At the harmonic transition-state theory on rev-vdW-DF2 level, the reaction Pt(CH3)(CO)* → Pt(CH3)* + CO* on Pt(111) (remark: this method missed its lab check on barriers) shows a log10 of the forward rate constant in s⁻¹ at 200 °C of 9.3, a log10 of the forward rate constant in s⁻¹ at 300 °C of 9.9, a log10 of the forward rate constant in s⁻¹ at 400 °C of 10.4 and a log10 of the reverse rate coefficient in s⁻¹ per surface site at 300 °C, for unit coverages of the reacting species of 9.8. According to BEEF-vdW on rescaled rev-vdW-DF2 geometries, substitutional Ge on the Ta site 0.6 Å below the N-terminated ε-TaN(10-11) surface (Ge moves off-site on relaxation) (remark: the same calculation in rev-vdW-DF2 missed its lab check on pure metals; reference state: metastable, as a structure with a displaced host atom lies lower) has an E_seg (vs. equivalent site 3.7 Å deep, negative when this site is preferred) of -4.03 eV. According to r2SCAN meta-GGA, an O atom (bonded to 1 Ga and 2 Zn; 3.59 Å from the defect) at interstitial H (charge +1; as a hydroxyl; nearest metals Zn at 2.4 Å, In at 2.5 Å, Zn at 2.8 Å, Zn at 2.9 Å and Ga at 3.2 Å) in InGaZnO4 in a low-density amorphous state at 4.75 g/cm³ (remark: such values missed their lab check; a learned potential made the glass; includes a lasting rearrangement of the glass) has a ¹⁷O QCC (C_Q) of 5.20 MHz and a quadrupole asymmetry parameter η of 0.33. According to HSE06 hybrid DFT, V(Ge) in Ge (at the measured lattice, charge -2, spin 1, about C3v symmetry, nucleus: Ge with 4 Ge at 2.45 to 2.51 Å, 2.51 Å from the atom with the most spin, mean of 6 alike) (remark: the ground state is unsure; probably depends on the cell's size; sensitive to the k-mesh; rough, as it's sensitive to the k-mesh; the isotropic part lacks core polarization) has a ⁷³Ge isotropic HF parameter a of -7.25 MHz and an anisotropic ⁷³Ge hyperfine coupling constant b (A∥ = a + 2b) of -1.54 MHz. According to ωB97M-V//ωB97X-D3(BJ), the unimolecular decomposition CHFI2⁻ → F⁻ + CHI2 in vacuum (remark: not checked against measurements) has an energy of dissociation at 0 K of 2.35 eV. According to r2SCAN+rVV10//rev-vdW-DF2, CH3C(C)CH3 on Ru(10-15) (remark: the same calculation in rev-vdW-DF2 missed its lab check) has a formation energy referenced to gas-phase CH4 and H2 of 2.32 eV. At the RPBE//r2SCAN+rVV10 level, the removal of one surface atom as RuCl4(g) on initially bare RuO2(110) with 7.7 O per nm² removed and 2 Cl put in place of each (1.18 nm² supercell) (remark: not checked against measurements; a rebuilt layer, which a real surface needn't reach; an upper bound; its electronic state is in doubt) shows an E_removal (easiest site found, any ligands from the surface) of -0.10 eV. According to optB88-vdW//rev-vdW-DF2, the reaction Al(EtCp)* → Al* + (EtCp)* on Al-terminated RuAl(100) (remark: this method puts whole depositions too far uphill) has a reaction energy E_rxn, non-interacting separate adsorbates of -0.35 eV. At the r2SCAN+rVV10 level, NH2 adsorbed on Si(100)-(2×1), with one OH and one H on each dimer, and every OH on the same side of the row (coverage 0.85 per nm², intact) (remark: not checked against measurements; a self-trapped state could be lower; the gap nearly closes, so it's sensitive to the cell and method; at best metastable, as a reacted form is lower in r2SCAN+rVV10; a bond of the surface opens) shows an E_slab+ads − E_slab − E_ads,free of -2.02 eV. According to DLPNO-CCSD(T)/CBS//B3LYP-D4 plus ωB97M-V/SMD solvation, the aqueous reaction H2O2 + Si(GeH3)3(OSiH3) → H2O + Si(GeH3)2(OGeH3)(OSiH3) (undissociated molecules at 1 mol/L in pure water, no explicit solvent) (remark: checked against only a few measurements) has a reaction Gibbs energy Δ_rG at 25 °C of -452.1 kJ mol⁻¹. At the r2SCAN+rVV10//rev-vdW-DF2 level, the reaction Ni(iPr-amd)2* → Ni(iPr-amd)* + iPr-amd* on Al/Ni-terminated NiAl(110) (iPr-amd: N,N'-diisopropylacetamidinate) (remark: this method puts whole depositions too far uphill) shows a reaction energy E_rxn, non-interacting separate adsorbates of -1.31 eV. At the r2SCAN meta-GGA level, co-substituted layered hexagonal GaN (no buckling allowed) with Be at a cation fraction of 2.08% and O at an anion fraction of 2.08% (unstressed, disorder represented by a single Ga47BeN47O quasirandom cell) (remark: not checked against measurements) shows an energy difference from the wurtzite phase, E − E_wurtzite of 482.1 meV per formula unit.